LAK on r2SCAN geometries predicts that an O atom (bonded to 1 In and 2 Ga at 1.91 to 2.15 Å) in amorphous In-Ga mixed oxide with a molar In-to-Ga ratio of 1:2 (sample 5, generated by quenching, no defect introduced) (remark: such values missed their lab check; a learned potential made the glass) has a C_Q(¹⁷O) of 3.24 MHz.

LAK on r2SCAN geometries predicts that an O atom (bonded to 1 In and 2 Ga; 3.30 Å from the defect) at an O vacancy holding one H (charge -1; as H on metal; the missing O was bonded to 1 In, 1 Ga and 1 Zn; nearest metals Ga at 1.8 Å, Zn at 2.1 Å, In at 2.6 Å, Zn at 3.0 Å and Ga at 3.2 Å) in a-In–Ga–Zn–O with cation ratio In:Ga:Zn = 1:2:1 (remark: such values missed their lab check; a learned potential made the glass; it may ionize in a larger cell; metals trap two of the electrons, and in HSE06 such forms are almost never as stable as charge +1) has a C_Q(¹⁷O) of 5.18 MHz.

LAK on r2SCAN geometries gives an O atom (bonded to 2 In and 2 Zn; 2.98 Å from the defect) at an O vacancy with one H 2.2 Å away (charge -1; as H on metal; the missing O was bonded to 1 In, 1 Ga and 1 Zn; the metals nearest to the vacant site are In at 1.6 Å, Ga at 1.7 Å, Zn at 2.5 Å, Zn at 2.7 Å and Ga at 3.7 Å) in amorphous InGaZnO₄ (remark: such values missed their lab check; a learned potential made the glass; metals trap two of the electrons, and in HSE06 such forms are almost never as stable as charge +1; the sign means little, as η is near 1) a C_Q(¹⁷O) of 1.02 MHz.

HSE06 on r2SCAN geometries predicts that an O atom (neighbours In at 2.03 Å (which has 6 O), In at 2.07 Å (5 O), In at 2.15 Å (6 O); 2.72 Å from the defect) at an O vacancy holding one H (charge +1; as H on metal; the missing O was bonded to 2 In and 2 Ga; nearest metals Ga at 1.8 Å, Ga at 2.6 Å, In at 2.7 Å, Ga at 3.5 Å and Ga at 3.5 Å) in amorphous In-Ga mixed oxide with a molar In-to-Ga ratio of 2:1 (remark: such values missed their lab check; a learned potential made the glass; includes a lasting rearrangement of the glass) has a C_Q(¹⁷O) of 6.09 MHz and an EFG tensor asymmetry of 0.41.

r2SCAN with semicore states predicts that an O atom (bonded to 3 In and 1 Zn at 2.00 to 2.22 Å) in amorphous In-Zn mixed oxide with a molar In-to-Zn ratio of 5:1 (sample 7, generated by quenching, no defect introduced) (remark: such values missed their lab check; a learned potential made the glass) has a C_Q(¹⁷O) of 1.46 MHz.

r2SCAN with semicore states predicts that an O atom (bonded to 4 Zn at 1.89 to 2.03 Å) in amorphous Ga-Zn mixed oxide with a molar Ga-to-Zn ratio of 1:1 (sample 3, generated by quenching, no defect introduced) (remark: such values missed their lab check; a learned potential made the glass) has a C_Q(¹⁷O) of -1.42 MHz.

LAK on r2SCAN geometries gives an O atom (bonded to 4 In; 2.48 Å from the defect) at an O vacancy (charge +2; the missing O was bonded to 4 In; nearest metals In at 2.2 Å, In at 2.4 Å, In at 2.5 Å, In at 2.5 Å and In at 3.0 Å) in a-In–Ga–Zn–O with cation ratio In:Ga:Zn = 3:2:1 (remark: such values missed their lab check; a learned potential made the glass) a C_Q(¹⁷O) of -2.85 MHz.

r2SCAN predicts that an O atom (bonded to 3 Ga; 2.52 Å from the defect) at an O vacancy holding one H (charge -1; as H on metal; the missing O was bonded to 1 In and 2 Ga; nearest metals Ga at 1.3 Å, Ga at 1.8 Å, In at 2.4 Å, Ga at 3.1 Å and Ga at 3.6 Å) in amorphous In-Ga mixed oxide with a molar In-to-Ga ratio of 1:5 (remark: such values missed their lab check; a learned potential made the glass; the structure isn't a minimum in HSE06; it may ionize in a larger cell; metals trap two of the electrons, and in HSE06 such forms are almost never as stable as charge +1) has a C_Q(¹⁷O) of 4.29 MHz and an EFG tensor asymmetry of 0.39.

LAK on r2SCAN geometries gives an O atom (bonded to 1 Ga and 2 Zn; 3.31 Å from the defect) at an O vacancy (charge 0; the missing O was bonded to 4 Zn; nearest metals Zn at 1.6 Å, Zn at 1.7 Å, Zn at 1.7 Å, Zn at 2.0 Å and Zn at 3.1 Å) in amorphous Ga-Zn mixed oxide with a molar Ga-to-Zn ratio of 1:5 (remark: such values missed their lab check; a learned potential made the glass) a C_Q(¹⁷O) of 4.94 MHz.

r2SCAN gives an O atom (bonded to 4 Zn; 2.44 Å from the defect) at interstitial H (charge -1; as H on metal; nearest metals Zn at 1.6 Å, Zn at 1.7 Å, Zn at 2.8 Å, Zn at 2.8 Å and Ga at 3.0 Å) in amorphous In-Ga-Zn oxide (In:Ga:Zn = 2:1:3) (remark: such values missed their lab check; a learned potential made the glass; usually not the lowest form at this charge) a C_Q(¹⁷O) of -2.66 MHz and an EFG tensor asymmetry of 0.59.

r2SCAN gives an O atom (bonded to 3 Ga; 2.69 Å from the defect) at interstitial H (charge -1; as H on metal; nearest metals Ga at 1.5 Å, Ga at 2.5 Å, Ga at 2.8 Å, Ga at 3.2 Å and Ga at 3.4 Å) in amorphous Ga₂O₃ (remark: such values missed their lab check; a learned potential made the glass; usually not the lowest form at this charge) a C_Q(¹⁷O) of 5.27 MHz and an EFG tensor asymmetry of 0.39.

HSE06 on r2SCAN geometries gives an O atom (neighbours Zn at 2.05 Å (which has 5 O), In at 2.07 Å (5 O), In at 2.20 Å (5 O), In at 2.38 Å (6 O); 3.78 Å from the defect) at an O vacancy (charge 0; the missing O was bonded to 3 In and 1 Zn; nearest metals Zn at 1.8 Å, In at 1.8 Å, In at 2.5 Å, In at 2.7 Å and Zn at 3.8 Å) in amorphous In-Zn mixed oxide with a molar In-to-Zn ratio of 2:1 (remark: such values missed their lab check; a learned potential made the glass) a C_Q(¹⁷O) of 4.60 MHz and an EFG tensor asymmetry of 0.52.